Task: estimate the r2SCAN shifted to the HSE06 gap result for MgAl₂GeO₆ (C2/c, #15).
Answer: refractive index at 589 nm for light polarized at 3° to a 1.67, real part of the refractive index for E ∥ b at 589 nm 1.68 and refractive index at 589 nm approximately along c* 1.73

Task: estimate the r2SCAN shifted to the HSE06 gap result for NaSr₂PuO₆ (P2₁/c, #14).
Answer: n(589 nm) at 9° from c 2.10, real part of the refractive index for E ∥ b at 589 nm 2.12 and refractive index at 589 nm nearly normal to the bc plane 2.13